Computed values

We ran LDA on monoclinic Si₂Sn [Cm, no. 8] and found that its V/N is 23.6 Å³ per atom.